formula; space group; system; method; remark; result
regular Zn atom (as a self-trapping site) near the interface of amorphous HfO2 on amorphous InGaZn4O7; -; a-InGaZn4O7 side, 6.8 Å from interface 1, site with 4 O nearest neighbors; DFT-HSE06; one site in one model; M_tot (spin) for charge state 0 0.00 μB
the first transition state in the aqueous cleavage of the Si-O bond of Si(CH2OH)(OH)2-OSiH3 (a cluster model of a low-k film or a silane's monolayer) by HF; -; "3 further explicit waters, etchant at 1 mol/L, associative path; at this point: Si-F forms"; B3LYP-D4/C-PCM; -; "Si–O_LG distance (LG: leaving group) 1.679 Å; magnitude of the unstable-mode frequency 142 1/cm; silicon–fluorine separation along the forming bond 2.170 Å; angle of the bond being formed to the leaving-group bond 178 deg"
single Co adatom on the Ru(0001) surface alloy with 25 at.% Pt in the outermost layer; -; -; DFT-PBEsol; "not checked against measurements; the added element's arrangement is assumed"; hopping barrier along the easiest diffusion direction 0.634 eV
GaInZnO4; R3m; K replacing In, modeled as ordered, q = -2 defects at 1E20/cm³, no phonon scattering by electrons or holes; HSE06 (partly with r2SCAN force constants) + T-matrix and Boltzmann transport; "the same calculation in r2SCAN missed its lab check on dopants that give free carriers; the defect's scattering is probably a little low; the real, disordered material conducts heat much less well"; "κ_L (⊥ c, 300 K) 24.0 W/mK; κ_ph(300 K) along c 16.2 W/mK"
HCOO adsorbed on Mo(321) precovered with 1.2 PhEt per nm²; -; 1.67 nm² cell, PhEt: ethylbenzene; rev-vdW-DF2; "this method missed its lab check on clean surfaces; the clean surface's cell may differ in width"; shift in adsorption energy vs. the clean surface (positive if weaker) 0.00 eV
vapor-phase BCl3 addition to OsO4 producing OsO3(BCl2O)Cl; -; -; ωB97X-D3(BJ); -; "molar reaction entropy Δ_rS at T = 298 K and p = 1 bar -139.8 J/(mol K); ZPE correction to ΔH_rxn 5.4 kJ/mol"
amorphous indium gallium zinc oxide with an atomic ratio of In:Ga:Zn = 1:1:2; -; "O atom (bonded to 2 In and 1 Zn; 3.43 Å from the defect) at an O vacancy (charge 0; the missing O was bonded to 2 In and 2 Zn; nearest metals Zn at 1.6 Å, In at 1.9 Å, In at 2.4 Å, Zn at 2.6 Å and Ga at 3.3 Å)"; DFT-r2SCAN; "not checked against measurements; a learned potential made the glass; with the core hole its sign may differ"; "initial-state O 1s core-level shift (CLS) from the mean O binding energy in the defect-free film -0.86 eV; initial-state chemical shift of the O 1s XPS binding energy from the same atom's defect-free value 0.07 eV"
bare AlN(10-10); -; ordered monolayer of the amine C10H6F17N (R-NH2 → RNH2*, R = 1H,1H,2H,2H-perfluorodecyl), 2.16 molecules per nm², 1 per cell; rev-vdW-DF2; "this kind of calculation missed its lab check; protons moved, so the layer isn't quite the equation's product"; monolayer thickness (top atom of the uncoated surface to top atom of the molecules, excluding H) 9.4 Å
amorphous HfO2 on amorphous In3GaZn2O8; -; "interstitial O (charge -2; 0.7 Å into the amorphous HfO2 from the interface; nearest its centre are O at 0.0 Å, Zn at 2.0 Å and Hf at 2.1 Å) in a stack"; PBEsol on HSE06 geometries; "atoms' shifts narrowly missed their lab check; one small model of the interface; includes a wider rearrangement of the stack"; "defect-induced initial-state Zn 2p CLS of a single atom at 2.0 Å from the centre of the defect -0.75 eV; defect-induced initial-state Hf 4f CLS of a single atom at 2.1 Å from the centre of the defect -0.09 eV; defect-induced initial-state In 3d CLS of a single atom at 2.1 Å from the centre of the defect -0.81 eV; defect-induced initial-state O 1s CLS of a single atom at 2.5 Å from the centre of the defect -0.45 eV; initial-state O 1s core-level shift (CLS) in binding energy due to the defect for a single atom at 2.8 Å from its centre (lower in value of 2 inequivalent sites there) -0.86 eV; defect-induced ΔE_B(O 1s) (initial state, one atom 2.8 Å from the defect center, higher of 2 distinct values there) -0.18 eV"
amorphous Ga-Zn-O with Ga:Zn = 2:1; -; O atom (neighbours Ga at 1.81 Å (which has 4 O), Ga at 1.87 Å (4 O), Ga at 1.92 Å (5 O)), defect-free quenched configuration #7; LAK ΔSCF on r2SCAN geometries; "not checked against measurements; a learned potential made the glass"; O 1s core-level binding energy shift relative to the O average in the defect-free film -0.08 eV
surface reaction SiH2Br2_ads → SiH2Br_ads + Br_ads on tetragonal MoSi2(110) terminated by both Mo and Si atoms; -; -; rev-vdW-DF2; not checked against measurements; reaction energy at infinite separation of the adsorbed species -0.13 eV
zincblende GaAs; -; O replacing As paired with H at an interstitial site, charge +2, Cs symmetry, local vibrational mode: the 2nd highest of 5, a bend or wag of H across its bond to O; HSE06 at r2SCAN's lattice; -; harmonic vibrational frequency (64-site supercell, single k-point) 1032 1/cm
Ge(111), with one H on each top Ge atom; -; etch step (*Ge)GeHF2 + HF(g) → *GeH + GeHF3(g) (HF breaking the last Ge-Ge back bond), 1.25 nm² cell; HSE06-D3(BJ)//r2SCAN+rVV10; its k-points omit Γ, so the gap may be too wide; "computed pre-reaction bandgap of the thin slab with surface states 1.82 eV; position of the slab's highest filled level prior to reaction, with the vacuum level set to zero -5.27 eV; energy of the lowest unoccupied state of the initial slab, referenced to vacuum -3.45 eV; computed band gap of the thin slab at the transition state, including surface states 1.83 eV; computed band gap E_g of the thin slab after reaction (surface states included, any gas-phase product removed) 1.82 eV; slab HOMO energy vs. vacuum after reaction, with any gas-phase product removed -4.87 eV"
Al2O3 film on the Ge(001) substrate; -; "O atom (bonded to 4 Al at 1.79 to 2.08 Å; 2.5 Å from the defect's centre; 2.9 Å into the amorphous Al2O3 from the interface) at an O vacancy (charge +2; 3.5 Å into the amorphous Al2O3 from the interface) in a stack"; r2SCAN ΔSCF on HSE06 geometries; "atoms' shifts narrowly missed their lab check; one small model of the interface; includes a wider rearrangement of the stack"; O 1s XPS peak shift toward higher binding energy from the average position inside the amorphous Al2O3 before the defect is introduced 1.34 eV
pristine Ir(111) slab; -; band of the bend of IrH bonded to 9 Ir and Si (one mode per cell) at the reacting site after the step SiH2Cl* → SiH2* + Cl* (earlier: SiH2Cl2 dissociates at its bond to Cl), A_cell = 1.0 nm²; r2SCAN+rVV10; "such values missed their lab check in r2SCAN+rVV10; one H had left the Si atom beforehand, which the equation doesn't show; the product may have lower forms"; "harmonic frequency 379 1/cm; harmonic wavenumber ν̃ of the deuterated analogue (D instead of H) 268 1/cm"
aqueous-phase [Sn(C2H8NO)2(OH)2]2+; -; "distorted seesaw, singlet, ligand bound by 2 alcohol OH, protonated at amine N ×2 and coordinated alcohol O ×2; ligand, in any protonation state: ethanolamine"; B3LYP-D4/C-PCM with no outer waters; -; "shortest bond length from Sn to the ligand's alcohol OH 2.576 Å; longest bond length from Sn to the ligand's alcohol OH 2.591 Å; r(Sn-OH) 2.109 Å"
bulk crystalline MnCl2; R-3m; etch reaction MnCl2(s) + 2 CH3SH(g) → Mn(SCH3)2(g) + 2 HCl(g); r2SCAN+rVV10; -; overall energy of reaction per atom etched 3.77 eV
W2C; P-31m; Rh migration by the vacancy mechanism, on W's site, paired with a vacancy of W; PBEsol on r2SCAN geometries; not checked against measurements; E_b(solute–vacancy), with E_b > 0 for attraction 0.39 eV
quartz (SiO2); P3221; Ge replacing Si paired with Na at an interstitial site, charge 0, spin 1/2, about C1 symmetry, nucleus: O with 1 Si at 1.60 Å, 1 Ge at 1.91 Å and 1 Na at 2.41 Å, 1.91 Å from the atom with the most spin; DD-PBE0 on HSE06 geometries; this charge is never the stable one; "isotropic hyperfine parameter a for ¹⁷O -133 MHz; electron–nuclear dipolar coupling constant T for ¹⁷O (A∥ = A_iso + 2T) -28.5 MHz; ¹⁷O C_Q 4.19 MHz; Voronoi atomic spin population ρ 0.173 electrons"
amorphous In-Ga-O with In:Ga = 1:1; -; O atom (bonded to 1 In and 2 Ga at 1.82 to 2.15 Å), defect-free quenched configuration #5; HSE06 on r2SCAN geometries; "such values missed their lab check; a learned potential made the glass"; electric quadrupole coupling constant C_Q of the O-17 nucleus 5.41 MHz
amorphous In-Zn oxide (In:Zn = 5:1); -; "O atom (bonded to 3 In; 3.01 Å from the defect) at interstitial H (charge +1; as a hydroxyl; nearest metals In at 2.6 Å, In at 2.8 Å, In at 2.9 Å, In at 2.9 Å and In at 3.1 Å)"; DFT-r2SCAN; "such values missed their lab check; a learned potential made the glass"; "electric quadrupole coupling constant C_Q of the O-17 nucleus 5.59 MHz; asymmetry η_Q of the quadrupole coupling tensor 0.46"
CH3C(ads) → CH3(ads) + C(ads) on mixed-terminated (Si/Ti) Ti5Si3(0001); -; -; optB88-vdW//rev-vdW-DF2; "the same calculation in rev-vdW-DF2 missed its lab check; the program warned about an electronic state; the barrier may be far too high, as the top wasn't joined to the reactant; no saddle, as the path falls straight to the products"; maximum energy along the proposed reaction path, relative to the adsorbed reactant 0.98 eV
monoclinic (P21/c) HfO2 with Al on 3.12% of the cation sites, Y on 3.12% of the cation sites and compensating vacancies on 1.56% of the O sites; -; stress-free, one quasi-random Hf30AlYO63 cell; DFT (LDA); not checked against measurements; "minimum pseudocubic lattice parameter 5.059 Å; intermediate axis length of the pseudocubic unit cell 5.135 Å; longest pseudocubic lattice constant 5.206 Å"
4H-SiC; -; Al replacing Si paired with F replacing C, 4H polytype, charge +1, spin 1/2, on the hexagonal site of Si and the quasi-cubic site of C, about Cs symmetry, nucleus: Si with 4 C at 1.88 to 1.92 Å, 2.91 Å from the atom with the most spin, mean of 2 alike; DFT-HSE06; "this charge is never the stable one; the isotropic part lacks core polarization"; "isotropic hyperfine constant a(²⁹Si) -18.9 MHz; ²⁹Si dipolar hyperfine coupling T (A∥ = a_iso + 2T) -0.86 MHz"